Simulation summary

* L10 titanium monoaluminide, under 5 GPa: DFT-LDA density of electronic states g(E) within roughly 0.2 eV on either side of the Fermi level 0.851 states/eV per atom, mean carrier speed at the Fermi energy 3.907 10⁵ m/s